Calculated properties

[rev-vdW-DF2] subsurface oxygen occupying an interstitial position in Al-terminated Al₃Ta(110), the most weakly bound atom of an adsorbed layer of 4.3 O atoms/nm² (3 per cell), with the others left on the surface, most stable site 2.15 to 5 Å deep: magnitude of the largest host-atom displacement from all O in the simulation cell = 0.21 angstrom, energy needed to deform the host lattice to accommodate all O atoms in the cell = 0.84 eV
[rev-vdW-DF2] the reaction SiH4* → SiH3* + H* on Ni/Si-terminated NiSi(111) precovered with 1.9 acac per nm², 1.54 nm² cell, acac: acetylacetonate (remark: this method missed its lab check on clean surfaces' barriers): Ea from the adsorbed reactant = 0.23 eV, reverse activation barrier from the separately adsorbed products = 1.25 eV, transition-state energy referenced to the vapour-phase reactant = -0.08 eV
[r²SCAN with a full core hole] amorphous phase of InGaZnO₄ (3 K/ps quench), O atom (neighbours Ga at 1.86 Å (which has 4 O), Zn at 2.02 Å (4 O), Zn at 2.08 Å (4 O), Zn at 2.17 Å (4 O); 2.56 Å from the defect) at an O vacancy (charge +2; the missing O was bonded to 1 In and 2 Ga; nearest metals Ga at 2.4 Å, Zn at 2.7 Å, Ga at 2.7 Å, In at 2.8 Å and Zn at 2.8 Å), 1 eV broadening, energy scale calibrated to ZnO's measured peak (remark: such values missed their lab check; a learned potential made the glass): O K-edge absorption threshold (taken at a cross-section of 0.25 Mb) = 532.05 eV, normalized first moment of the O K-edge XAS spectrum over 528–548 eV = 538.44 eV, oxygen K-edge absorption peak energy (1st of 3 peaks) = 534.1 eV, hν at the 2nd of 3 O K-edge absorption maxima = 543.6 eV, O K-edge absorption peak energy (3rd of 3 peaks) = 547.2 eV
[a collision-limit estimate on ωB97M(2)//PBE0-D3(BJ)] gas-phase reaction [InMeCl2]2 → 2 InMeCl2 (remark: not checked against measurements): upper limit of log10 k∞ (k∞ in s⁻¹) at 200 °C = 3.5, upper limit of log10 k∞ (k∞ in s⁻¹) at 300 °C = 6.1, upper limit of log10 k∞ (k∞ in s⁻¹) at 400 °C = 8.0